| formula | symmetry | case | method | computed band gap [eV] | measured |
|---|---|---|---|---|---|
| CaCoF₅ | C2/m | -2% isotropic strain within the (001) plane | HSE06 | 4.44 | - |
| Y₂SnTe₄ | Cm | under 1 GPa | revM06 | 2.32 | - |
| Cu₂ZnSiS₂Se₂ | Fmm2 | under 8 GPa | HSE06 | 2.37 | - |
| fluorite-type silicon(IV) oxide | Fm3̄m | - | ωB97X | 8.99 | SiO2 (amorphous): band gap 8.9 eV (approximate) |
| Be₈CoIrAl₂ | P4̄m2 | uniaxially strained by +0.5% along [100] | TASK | 0.55 | - |
| Hf₃Pd₂In₃ | P6̄2m | - | HSE06 | 0.00 | - |
| In₃NAs₂ | P3m1 | - | MS1 | 0.00 | - |
| 1T-stannic selenide | - | +1.5% isotropic strain within the (101̄0) plane | MS-PBEl | 0.90 | unstrained SnSe2 (trigonal, P-3m1): band gap 0.97 eV (indirect) |